DFT results

organosilicate glass (SiCOH) with CH3/Si = 2/3 (Si27C18O45H54 model), one Xe atom, diffusion bottleneck in a single cell, its center 1.54 Å from the closest atom of the guest-free glass, closest contact d(Xe–H) = 2.90 Å; r2SCAN+rVV10 (remark: the glass is a bond-switching model); site-to-site jump distance across the barrier 5.0 Å; largest net atomic displacement in the glass network on barrier crossing 1.5 Å; migration energy Em for that individual jump from its shallower side, computed with coarser settings 0.24 eV; single-hop migration barrier from the deeper site (coarser settings) 0.99 eV
densified non-crystalline SiO2, one HCl molecule, at the bottleneck of one simulation cell, within a ring of 9 Si and 9 O, centered 1.99 Å from the nearest atom of the unperturbed glass, shortest contact H···O 1.51 Å; r2SCAN+rVV10 (remark: the glass is a bond-switching model; for the intact gas, which may also react with the glass; the top is approximate, as no saddle converged); site-to-site jump distance across the barrier 8.2 Å; largest net atomic displacement in the glass network on barrier crossing 0.7 Å; migration energy Em for that individual jump from its shallower side, computed with coarser settings 0.81 eV; single-hop migration barrier from the deeper site (coarser settings) 2.18 eV
organosilicate glass (SiCOH) with CH3/Si = 1 (Si22C22O33H66 model), one He atom, diffusion bottleneck in a single cell, its center 1.73 Å from the closest atom of the guest-free glass, closest contact d(He–H) = 2.23 Å; r2SCAN+rVV10 (remark: the glass is a bond-switching model); site-to-site jump distance across the barrier 4.9 Å; largest net atomic displacement in the glass network on barrier crossing 0.3 Å; migration energy Em for that individual jump from its shallower side, computed with coarser settings 0.08 eV; single-hop migration barrier from the deeper site (coarser settings) 0.09 eV
hydrogenated amorphous carbon (a-C:H) with 36% H (modelled as C96H54), one CO molecule, at one cell's bottleneck, in a ring of 23 C atoms, centred 1.57 Å from the nearest atom of the undisturbed glass, closest contact O to H 2.06 Å; r2SCAN+rVV10 (remark: the glass is a bond-switching model; for the intact gas, which may also react with the glass); site-to-site jump distance across the barrier 7.9 Å; largest net atomic displacement in the glass network on barrier crossing 0.2 Å; migration energy Em for that individual jump from its shallower side, computed with coarser settings 1.45 eV; single-hop migration barrier from the deeper site (coarser settings) 1.51 eV
phosphosilicate glass (P/Si molar ratio 0.125, simulated as Si32P4O74), one HCl molecule, at the bottleneck of one simulation cell, within a ring of 8 Si and 8 O, centered 2.17 Å from the nearest atom of the unperturbed glass, shortest contact H···O 2.29 Å; r2SCAN+rVV10 (remark: the glass is a bond-switching model; for the intact gas, which may also react with the glass); site-to-site jump distance across the barrier 5.2 Å; largest net atomic displacement in the glass network on barrier crossing 0.6 Å; migration energy Em for that individual jump from its shallower side, computed with coarser settings 1.19 eV; single-hop migration barrier from the deeper site (coarser settings) 1.48 eV
amorphous SiO2 with one OH group to six Si (modelled as Si36O75H6), one CO molecule, at one cell's bottleneck, in a ring of 6 Si and 6 O atoms, centred 1.93 Å from the nearest atom of the undisturbed glass, closest contact C to O 2.47 Å; r2SCAN+rVV10 (remark: the glass is a bond-switching model); site-to-site jump distance across the barrier 5.7 Å; largest net atomic displacement in the glass network on barrier crossing 0.5 Å; migration energy Em for that individual jump from its shallower side, computed with coarser settings 0.99 eV; single-hop migration barrier from the deeper site (coarser settings) 1.63 eV
hydrogenated amorphous silicon carbonitride (a-SiCN:H, 21 at.% H, Si46N32C26H28 cell), one H2O molecule, bottleneck in one amorphous cell, ringed by 11 Si, 5 C and 6 N atoms, centred 1.71 Å from the closest atom of the unperturbed matrix, shortest contact d(H–H) = 1.60 Å; r2SCAN+rVV10 (remark: the glass is a bond-switching model; for the intact gas, which may also react with the glass); site-to-site jump distance across the barrier 3.6 Å; largest net atomic displacement in the glass network on barrier crossing 0.5 Å; migration energy Em for that individual jump from its shallower side, computed with coarser settings 0.37 eV; single-hop migration barrier from the deeper site (coarser settings) 0.51 eV
hydrogenated a-SiC containing 42 atom % H (Si40C44H60 supercell), one triplet O2 molecule, at the diffusion-path bottleneck for a single cell, surrounding ring of 9 Si and 9 C, nearest atom of the undisturbed glass 1.66 Å from the centre, closest gas–glass pair O–H at 1.87 Å; r2SCAN+rVV10 (remark: the glass is a bond-switching model; the search can miss sites where the gas takes an electron or reacts); site-to-site jump distance across the barrier 8.4 Å; largest net atomic displacement in the glass network on barrier crossing 0.2 Å; migration energy Em for that individual jump from its shallower side, computed with coarser settings 1.48 eV; single-hop migration barrier from the deeper site (coarser settings) 1.64 eV
bridged organosilica glass (SiCOH) with 25% CH2 and 75% O bridges (simulated as Si32C16O48H32), one NO molecule, bottleneck of a single cell, ring of 10 Si + 3 C + 7 O, center 1.62 Å from nearest unperturbed host atom, min. contact O–H 2.10 Å; r2SCAN+rVV10 (remark: the glass is a bond-switching model; the search can miss sites where the gas takes an electron or reacts); site-to-site jump distance across the barrier 6.7 Å; largest net atomic displacement in the glass network on barrier crossing 0.2 Å; migration energy Em for that individual jump from its shallower side, computed with coarser settings 0.61 eV; single-hop migration barrier from the deeper site (coarser settings) 0.90 eV
organosilicate glass (SiCOH) with one methyl group to three Si (modelled as Si30C10O55H30), one CO molecule, at one cell's bottleneck, in a ring of 12 Si and 12 O atoms, centred 1.68 Å from the nearest atom of the undisturbed glass, closest contact O to H 2.33 Å; r2SCAN+rVV10 (remark: the glass is a bond-switching model); site-to-site jump distance across the barrier 5.2 Å; largest net atomic displacement in the glass network on barrier crossing 1.0 Å; migration energy Em for that individual jump from its shallower side, computed with coarser settings 0.29 eV; single-hop migration barrier from the deeper site (coarser settings) 0.38 eV
amorphous Si4O5N2, one HCl molecule, at one cell's bottleneck, in a ring of 7 Si, 3 N and 4 O atoms, centred 2.14 Å from the nearest atom of the undisturbed glass, closest contact H to O 1.55 Å; r2SCAN+rVV10 (remark: a learned potential made the glass; for the intact gas, which may also react with the glass; a lower path may be missing; the top is approximate, as no saddle converged); site-to-site jump distance across the barrier 4.1 Å; largest net atomic displacement in the glass network on barrier crossing 0.7 Å; migration energy Em for that individual jump from its shallower side, computed with coarser settings 0.66 eV; single-hop migration barrier from the deeper site (coarser settings) 2.25 eV
amorphous SiOCN (hydrogen content 11 at.%, cell composition Si40O40N18C10H14), one NO molecule, at one cell's bottleneck, in a ring of 10 Si, 2 C, 2 N and 6 O atoms, centred 2.16 Å from the nearest atom of the undisturbed glass, closest contact N to O 2.30 Å; r2SCAN+rVV10 (remark: the glass is a bond-switching model; the search can miss sites where the gas takes an electron or reacts); site-to-site jump distance across the barrier 3.6 Å; largest net atomic displacement in the glass network on barrier crossing 0.3 Å; migration energy Em for that individual jump from its shallower side, computed with coarser settings 0.10 eV; single-hop migration barrier from the deeper site (coarser settings) 0.57 eV
HfO2 glass, one Ne atom, at the bottleneck of one simulation cell, within a ring of 4 Hf and 4 O, centered 1.37 Å from the nearest atom of the unperturbed glass, shortest contact Ne···O 2.12 Å; r2SCAN+rVV10 (remark: a learned potential made the glass; bonds of the glass change); site-to-site jump distance across the barrier 4.5 Å; largest net atomic displacement in the glass network on barrier crossing 0.3 Å; migration energy Em for that individual jump from its shallower side, computed with coarser settings 2.14 eV; single-hop migration barrier from the deeper site (coarser settings) 3.02 eV
Al2SiO5 glass, one triplet O2 molecule, at the bottleneck of one cell, ring of 3 Al, 4 Si and 7 O atoms, centered 1.56 Å from the nearest atom of the unperturbed glass, shortest contact O–O 2.28 Å; r2SCAN+rVV10 (remark: a learned potential made the glass; bonds of the glass change; the search can miss sites where the gas takes an electron or reacts); site-to-site jump distance across the barrier 6.4 Å; largest net atomic displacement in the glass network on barrier crossing 0.7 Å; migration energy Em for that individual jump from its shallower side, computed with coarser settings 1.17 eV; single-hop migration barrier from the deeper site (coarser settings) 2.16 eV
HfAl2O5 glass, one He atom, one cell's bottleneck, 4 Al/4 O ring, center 1.26 Å from nearest undisplaced glass atom, min. contact He–Al 1.84 Å; r2SCAN+rVV10 (remark: a learned potential made the glass; bonds of the glass change); site-to-site jump distance across the barrier 3.2 Å; largest net atomic displacement in the glass network on barrier crossing 0.3 Å; migration energy Em for that individual jump from its shallower side, computed with coarser settings 0.55 eV; single-hop migration barrier from the deeper site (coarser settings) 1.54 eV
hydrogenated amorphous silicon carbonitride (SiCN:H) with 39% H (modelled as Si36N22C28H54), one Ne atom, at one cell's bottleneck, in a ring of 13 Si, 10 C and 3 N atoms, centred 2 Å from the nearest atom of the undisturbed glass, closest contact Ne to H 2.12 Å; r2SCAN+rVV10 (remark: the glass is a bond-switching model); site-to-site jump distance across the barrier 5.5 Å; largest net atomic displacement in the glass network on barrier crossing 0.0 Å; migration energy Em for that individual jump from its shallower side, computed with coarser settings 0.26 eV; single-hop migration barrier from the deeper site (coarser settings) 0.29 eV
HfSiO4 glass, one H2 molecule, at the bottleneck of one simulation cell, within a ring of 2 Hf, 4 Si and 6 O, centered 1.89 Å from the nearest atom of the unperturbed glass, shortest contact H···O 2.26 Å; r2SCAN+rVV10 (remark: a learned potential made the glass); site-to-site jump distance across the barrier 5.7 Å; largest net atomic displacement in the glass network on barrier crossing 0.1 Å; migration energy Em for that individual jump from its shallower side, computed with coarser settings 0.53 eV; single-hop migration barrier from the deeper site (coarser settings) 0.80 eV
amorphous SiOC (9 at.% C, no H, modeled as Si42C10O64), one He atom, at the bottleneck of one simulation cell, within a ring of 7 Si and 7 O, centered 2.3 Å from the nearest atom of the unperturbed glass, shortest contact He···O 2.38 Å; r2SCAN+rVV10 (remark: the glass is a bond-switching model); site-to-site jump distance across the barrier 5.6 Å; largest net atomic displacement in the glass network on barrier crossing 0.0 Å; migration energy Em for that individual jump from its shallower side, computed with coarser settings 0.16 eV; single-hop migration barrier from the deeper site (coarser settings) 0.16 eV
borophosphosilicate glass with a 3:2:14 molar ratio of boron to phosphorus to silicon (model composition Si28B6P4O75), one Ne atom, at one cell's bottleneck, in a ring of 5 Si, 3 B, 1 P and 9 O atoms, centred 1.92 Å from the nearest atom of the undisturbed glass, closest contact Ne to B 2.30 Å; r2SCAN+rVV10 (remark: the glass is a bond-switching model; the top is approximate, as no saddle converged); site-to-site jump distance across the barrier 7.1 Å; largest net atomic displacement in the glass network on barrier crossing 0.1 Å; migration energy Em for that individual jump from its shallower side, computed with coarser settings 0.63 eV; single-hop migration barrier from the deeper site (coarser settings) 0.68 eV
borosilicate glass with four B to 15 Si (modelled as Si30B8O72), one Ar atom, at one cell's bottleneck, in a ring of 6 Si, 2 B and 8 O atoms, centred 2.02 Å from the nearest atom of the undisturbed glass, closest contact Ar to O 2.57 Å; r2SCAN+rVV10 (remark: the glass is a bond-switching model); site-to-site jump distance across the barrier 6.1 Å; largest net atomic displacement in the glass network on barrier crossing 0.5 Å; migration energy Em for that individual jump from its shallower side, computed with coarser settings 0.45 eV; single-hop migration barrier from the deeper site (coarser settings) 1.51 eV
Ga2O3 glass, one He atom, at the bottleneck of one simulation cell, within a ring of 5 Ga and 5 O, centered 1.43 Å from the nearest atom of the unperturbed glass, shortest contact He···O 2.12 Å; r2SCAN+rVV10 (remark: a learned potential made the glass; bonds of the glass change); site-to-site jump distance across the barrier 3.1 Å; largest net atomic displacement in the glass network on barrier crossing 0.3 Å; migration energy Em for that individual jump from its shallower side, computed with coarser settings 0.52 eV; single-hop migration barrier from the deeper site (coarser settings) 1.11 eV
amorphous SiBCN (hydrogen content 8 at.%, cell composition Si28B24N54C8H10), one Ne atom, bottleneck ring of one model cell (3 Si, 4 B, 1 C, 6 N), center-to-nearest-atom distance 1.41 Å in the undisturbed glass, minimum contact distance 1.88 Å (Ne···H); r2SCAN+rVV10 (remark: the glass is a bond-switching model); site-to-site jump distance across the barrier 8.7 Å; largest net atomic displacement in the glass network on barrier crossing 0.0 Å; migration energy Em for that individual jump from its shallower side, computed with coarser settings 0.93 eV; single-hop migration barrier from the deeper site (coarser settings) 0.94 eV
amorphous Al2O3, one H2 molecule, at one cell's bottleneck, in a ring of 4 Al and 4 O atoms, centred 1.73 Å from the nearest atom of the undisturbed glass, closest contact H to Al 1.83 Å; r2SCAN+rVV10 (remark: a learned potential made the glass); site-to-site jump distance across the barrier 5.0 Å; largest net atomic displacement in the glass network on barrier crossing 0.1 Å; migration energy Em for that individual jump from its shallower side, computed with coarser settings 2.05 eV; single-hop migration barrier from the deeper site (coarser settings) 2.19 eV